Computed values

indium(III) nitride (InN) ((11-20) biaxial strain, ε = +1%) was studied in DFT (PBEsol), where its E_strain equals 1.954 meV atom⁻¹ and its average in-plane stress (tensile positive) equals 2.182 GPa.

ordered Ga0.5Al0.5P0.5Sb0.5 (space group R3m, #160) (under biaxial strain of +3% in the (10-10) plane, other dimensions fixed) was studied in DFT (PBE), where its E_strain equals 19.79 meV atom⁻¹ and its average in-plane stress (tensile positive) equals 3.818 GPa.

TiZrPbSnO6 (space group Imm2, #44) ((001) biaxial strain, ε = -2.4%) was studied in PET-OMAD-S (machine-learned potential), where its E_strain equals 7.353 meV atom⁻¹ and its average in-plane stress (tensile positive) equals -2.981 GPa.

Ba2SI2 (space group Ibam, #72) (uniaxial strain ∥ [010]: +3%) was studied in DFT (PBE), where its E_strain equals 3.009 meV atom⁻¹ and its uniaxial stress (tension positive) equals 0.683 GPa.

Within DFT-LDA, rhombohedral antimony (space group R-3m, #166) (sheared by +6.75% between the [0001] and [1-100] axes) is found to have an E_strain of 16.75 meV atom⁻¹ and a shear stress τ of 2.519 GPa.

Within Stillinger-Weber (force field), HgCd5S6 (space group Cm, #8) ((001) biaxial strain, ε = +1.5%) is found to have an E_strain of 4.586 meV atom⁻¹ and an average in-plane stress (tensile positive) of 1.932 GPa.

Within PET-OMat-S (machine-learned potential), VNb2Ti3N6 (space group Amm2, #38) ((001) biaxial strain, ε = +3%) is found to have an E_strain of 30.66 meV atom⁻¹ and an average in-plane stress (tensile positive) of 15.59 GPa.

C15 Rh2Y ((001) biaxial strain, ε = -2.25%) was studied in DFT (PBEsol), where its E_strain equals 12.89 meV atom⁻¹ and its average in-plane stress (tensile positive) equals -5.574 GPa.

In5Ag4Au3 (space group Cm, #8) ((010) biaxial strain, ε = -2.25%) was studied in optB88-vdW (remark: doubtful), where its E_strain equals 7.738 meV atom⁻¹.

Within PET-OMat-S (machine-learned potential), Ti3Nb2N5 (space group I4/mmm, #139) (uniaxial strain ∥ [100]: +2%) is found to have an E_strain of 3.941 meV atom⁻¹ and a uniaxial stress (tension positive) of 6.088 GPa.

Within MACE-MPA-0 (machine-learned potential), NbTi2CN2 (space group P-3m1, #164) ((0001) biaxial strain, ε = -4.5%) is found to have an E_strain of 78.12 meV atom⁻¹ and an average in-plane stress (tensile positive) of -30.37 GPa.

diopside (calcium magnesium metasilicate) ((001) biaxial strain, ε = -1%) was studied in rigid-ion Morse (force field), where its E_strain equals 1.393 meV atom⁻¹ and its average in-plane stress (tensile positive) equals -2.049 GPa.

Within MS2, ZrAl3-type TlPd3 (space group I4/mmm, #139) ((110) biaxial strain, ε = +1%) is found to have an E_strain of 1.955 meV atom⁻¹ and an average in-plane stress (tensile positive) of 2.010 GPa.

ordered InAs0.5Sb0.5 (space group P3m1, #156) (uniaxial ε_[0001] = +3%, ε⊥ = 0) was studied in PET-OMat-S (machine-learned potential), where its E_strain equals 7.938 meV atom⁻¹ and its uniaxial stress (tension positive) equals 2.419 GPa.

Within EAM (force field), Fe3Co2Ni (space group Cmmm) (+2% biaxial strain in the (001) plane, other dimensions held) (remark: doubtful: it relaxed to a cell whose proportions differ from the given one's by over 8%) is found to have an E_strain of 9.587 meV atom⁻¹ and an average in-plane stress (tensile positive) of 6.521 GPa.

Within rigid-ion Morse (force field), MgO (space group Fm-3m) (+3% biaxial strain in the (111) plane, other dimensions held) is found to have an E_strain of 20.04 meV atom⁻¹ and an average in-plane stress (tensile positive) of 10.46 GPa.

Al4NiRhRu2 (space group R-3m, #166) (uniaxial ε_[0001] = -3%, ε⊥ = 0) was studied in PET-OMat-S (machine-learned potential), where its E_strain equals 13.91 meV atom⁻¹ and its uniaxial stress (tension positive) equals -11.91 GPa.

TiSnPb2O6 (space group Amm2, #38) ((001) biaxial strain, ε = +0.5%) was studied in PET-OMAD-S (machine-learned potential), where its E_strain equals 0.423 meV atom⁻¹ and its average in-plane stress (tensile positive) equals 1.024 GPa.

ordered In0.5Al1.5O3 (space group Cm, #8) (under biaxial strain of +1% in the (001) plane, other dimensions fixed) was studied in SevenNet-0 (machine-learned potential), where its E_strain equals 2.373 meV atom⁻¹ and its average in-plane stress (tensile positive) equals 3.437 GPa.

Within EAM (force field), NiPt2Pd (space group Pmmm, #47) (uniaxial ε_[010] = -3.6%, ε⊥ = 0) is found to have an E_strain of 16.66 meV atom⁻¹ and a uniaxial stress (tension positive) of -10.79 GPa.

Within DFT (PBE), wurtzite magnesium telluride ((11-20) biaxial strain, ε = -1%) is found to have an E_strain of 1.105 meV atom⁻¹ and an average in-plane stress (tensile positive) of -0.500 GPa.

Fe2Co2BC (space group Pm) (+3% uniaxial strain along [100], other dimensions held) was studied in DFT (PBEsol) (remark: doubtful), where its E_strain equals 8.495 meV atom⁻¹.

3C-SiC (space group F-43m) (+2% uniaxial strain along [110]) was studied in MEAM (force field), where its E_strain equals 4.233 meV atom⁻¹ and its uniaxial stress (tension positive) equals 6.550 GPa.

Within r2SCAN meta-GGA, a free-standing 2D crystal of ordered InTe0.5Se0.5 (ΔL/L0 = +2% along the in-plane direction orthogonal to a shortest lattice vector, other dimensions clamped) is found to have an E_strain of 2.409 meV atom⁻¹ and a 2D uniaxial stress σ (positive in tension) of 0.997 N/m.